reaction CH3C(CH2)CHC(CH3)CH2O* → dmpd* + O* on Ru(0001), dmpd: 2,4-dimethylpentadienyl | rev-vdW-DF2 | TS C···O distance (bond cleavage) 1.94 Å | magnitude of the TS imaginary frequency with the slab atoms held fixed 442 cm⁻¹ | Bader charge on the adsorbate in the transition state (net) -1.06 e | E_ZPE(TS) − E_ZPE(IS) -0.07 eV
the reaction CH2CH(CH2)O* → CH2CHCH2* + O* on Mo(111) | rev-vdW-DF2 | TS C···O distance (bond cleavage) 1.84 Å | magnitude of the TS imaginary frequency with the slab atoms held fixed 420 cm⁻¹ | Bader charge on the adsorbate in the transition state (net) -1.40 e | E_ZPE(TS) − E_ZPE(IS) -0.05 eV
reaction CO* → C* + O* on Rh(111) precovered with 4.0 CHC per nm², 1.01 nm² cell | rev-vdW-DF2 (remark: the barrier may be too high, as the path starts above the reactants' lowest state; the surface itself rearranges; the layer rearranges into a higher form than its reference, and a lower one may exist) | TS C···O distance (bond cleavage) 1.97 Å | magnitude of the TS imaginary frequency with the slab atoms held fixed 389 cm⁻¹ | Bader charge on the adsorbate in the transition state (net) -0.94 e | E_ZPE(TS) − E_ZPE(IS) -0.05 eV